| Formula | Symmetry | System | Functional | Remark | Result |
|---|---|---|---|---|---|
| cubic indium monophosphide | F-43m, no. 216 | Mg<sub>i</sub> center, charge +2, no free-carrier scattering, 1e20 defects/cm³, 300 K, relaxation-time approximation | PBEsol (partly with r2SCAN force constants) + T-matrix and Boltzmann transport | the same calculation in r2SCAN missed its lab check on dopants that give free carriers; the defect's scattering is probably a little low | upper cutoff frequency for 50% of the cumulative phonon thermal conductivity 1.1 THz; phonon MFP Λ at κ<sub>cum</sub>/κ<sub>L</sub> = 50% 580 nm |
| solution-phase reaction SiF<sub>3</sub>(OGe(OH)<sub>3</sub>) + H<sub>3</sub>PO<sub>4</sub> = SiF<sub>3</sub>(OP(O)(OH)<sub>2</sub>) + Ge(OH)<sub>4</sub> (as written, in water) | - | undissociated molecules at 1 mol/L in pure water, no explicit solvent | ωB97M-V/SMD//B3LYP-D4 | checked against only a few measurements | free energy of reaction ΔG<sub>r</sub> (T = 25 °C) 21.0 kJ/mol; ΔE<sub>rxn</sub> (electronic) 22.5 kJ/mol |
| non-crystalline InGaZnO<sub>4</sub> formed by cooling at 3 kelvin per picosecond | - | O atom (bonded to 2 In and 2 Ga; 2.99 Å from the defect) at an O vacancy (charge +2; the missing O was bonded to 3 In; nearest metals In at 2.3 Å, In at 2.6 Å, In at 2.7 Å, Ga at 2.8 Å and Ga at 3.1 Å) | LAK on r2SCAN geometries | such values missed their lab check; a learned potential made the glass | ¹⁷O quadrupole coupling C_Q (eQV_zz/h) 4.63 MHz |
| intrinsic SF on (111) in a disordered face-centred cubic Ag<sub>0.5</sub>Pd<sub>0.5</sub> alloy | - | without segregation | PBEsol on r2SCAN geometries | the same calculation in r2SCAN missed its lab check | stacking fault energy 67.6 mJ/m² |
| non-crystalline In–Ga–Zn oxide with [In]:[Ga]:[Zn] = 1:1:2 | - | Zn atom (bonded to 3 O and 1 H; to 4 O without the defect; 1.84 Å from the defect) at an O vacancy holding two H (charge 0; as two H on metals; the missing O was bonded to 2 In and 2 Zn; nearest metals Zn at 2.1 Å, Zn at 2.2 Å, In at 2.2 Å, In at 2.5 Å and Zn at 3.5 Å) | HSE06 on r2SCAN geometries | such values missed their lab check; a learned potential made the glass | ⁶⁷Zn quadrupolar coupling constant C_Q 35.9 MHz |
| Cu | Fm-3m | solute Mn on the (111) surface, unreconstructed, with the A step (close-packed, with a square microfacet), on the vicinal (557) surface with terraces 12.4 Å wide, one Mn per 7.6 Å of step, with Mn as an adatom on the terrace, in an fcc hollow | RPBE on rescaled PBEsol geometries | - | local magnetic moment on Mn 4.3 μB |
| decomposition of the PH adsorbate to H and P adatoms on silicon-terminated Mo<sub>3</sub>Si(110) | - | - | harmonic transition-state theory on optB88-vdW//rev-vdW-DF2 | the same calculation in rev-vdW-DF2 missed its lab check on barriers | lg(k<sub>fwd</sub>/s⁻¹) at 200 °C 11.5; lg(k<sub>fwd</sub>/s⁻¹) at 300 °C 11.9; lg(k<sub>fwd</sub>/s⁻¹) at 400 °C 12.1; log10 of the reverse rate constant in s⁻¹ at 300 °C, per site at unit coverages 11.5 |
| V_O–Cl complex near the a-SiO<sub>2</sub>/a-InGaZnO<sub>4</sub> interface, model 2 | - | 2.3 Å into the amorphous InGaZnO4 from interface 1 | HISS | one site in one model; not checked against measurements | energy released on binding a free Cl atom, with the defect in charge state +1 both before and after 4.00 eV |
| parallel bilayer of HfS2 sliding from AbC AbC to AbC BcA stacking | - | sites lettered from the bottom, anions in capitals | LDA | not checked against measurements | lattice constant (fixed at the monolayer value) 3.564 Å; sliding barrier (out of AbC AbC stacking) 37.35 meV per unit cell; sliding barrier per area (out of AbC AbC stacking) 3.395 meV/Å²; sliding barrier (out of AbC BcA stacking) 0.91 meV per unit cell; peak interlayer shear stress (out of AbC AbC stacking) 594 MPa |
| wurtzite GaN | P63mc | Ge on Ga's site next to interstitial H, charge 0 | r²SCAN | - | atoms-in-molecules (AIM) charge of one nitrogen atom 1.9 Å from the defect's center -1.58 e; average partial charge from Bader analysis of 2 nitrogen atoms 2.0 Å away from the defect center -1.60 e; average partial charge from Bader analysis of 2 gallium atoms 2.4 Å away from the defect center 1.63 e; average partial charge from Bader analysis of 2 gallium atoms 2.7 Å away from the defect center 1.61 e; atoms-in-molecules (AIM) charge of one nitrogen atom 2.8 Å from the defect's center -1.59 e; average partial charge from Bader analysis of 3 nitrogen atoms 2.9 Å away from the defect center -1.60 e |
| tetragonal Au<sub>2</sub>YSi<sub>2</sub> | I4/mmm, no. 139 | averaged over orientations, single crystal with fully diffuse surfaces | PBEsol + a Boltzmann size-effect model | not checked against measurements; its bulk resistivity comes from a calculation that missed its lab check | ρ<sub>film</sub> (5 nm, 295 K) 32.5 μΩ-cm; ρ<sub>film</sub> (10 nm, 295 K) 24.7 μΩ-cm; ρ<sub>film</sub> (20 nm, 295 K) 20.6 μΩ-cm; ρ<sub>film</sub> (50 nm, 295 K) 18.1 μΩ-cm |
| H-terminated Si(001)-(2×1) | - | reaction GeCl2(g) + H* → GeHCl2* (insertion in a surface bond) at a surface Si atom, 2.36 nm² cell | r2SCAN+rVV10 | - | zero-point energy correction to the activation barrier from the adsorbed state -0.02 eV; zero-point correction to E<sub>TS</sub> − E(separated reactants) -0.02 eV; zero-point correction to the adsorption energy of the unreacted molecule 0.01 eV; zero-point correction to the reaction energy (from the separated reactants to the product) 0.04 eV |
| Cu<sub>2</sub>O(100) model of the Cu native oxide, with 5.6 bridging OH sites per nm² | - | (cyclopentadienyl)trimethoxohafnium adsorbed, 1.43 nm² cell | transition-state theory on optB88-vdW//r2SCAN+rVV10 | not checked against measurements | Arrhenius activation energy of molecular desorption at 250 °C 1.13 eV; log10[k<sub>des</sub>,mol (s⁻¹)] at 150 °C 8.1; log10[k<sub>des</sub>,mol (s⁻¹)] at 250 °C 10.7; log10[k<sub>des</sub>,mol (s⁻¹)] at 350 °C 12.4 |
| gas-phase reaction TiMe4 + NH3 → TiMe3(NH2) + CH4 | - | - | transition-state theory on ωB97M(2)//PBE0-D3(BJ) | not checked against measurements; the barrier from the reactants' complex may be much higher | decadic logarithm of the rate per molecule (s⁻¹) at T = 200 °C with 100 Pa of the co-reactant -3.4; decadic logarithm of the rate per molecule (s⁻¹) at T = 300 °C with 100 Pa of the co-reactant -2.2; decadic logarithm of the rate per molecule (s⁻¹) at T = 400 °C with 100 Pa of the co-reactant -1.4 |
| gaseous MoO2S⁻ | - | doublet, anion of: dioxosulfidomolybdenum | ωB97X-D3(BJ) | - | Hirshfeld charge on Mo 0.55 e; Hirshfeld partial charge on each oxygen atom -0.49 e; Hirshfeld charge on S -0.57 e; Hirshfeld spin density on Mo 1.00; Hirshfeld spin population on each O atom 0.02; Hirshfeld spin density on S -0.03 |
| O vacancy near the interface of SiO<sub>2</sub> on the polar faces of 4H-SiC | - | 3.8 Å into the amorphous SiO2 from interface 2, the C face, (000-1), of 4H-SiC against SiO2, at a site bonded to 2 Si | HSE06 | one site in one model; this method missed its lab check | disproportionation energy U_eff for 2 D^q → D^(q+1) + D^(q−1), q = +1 -1.32 eV |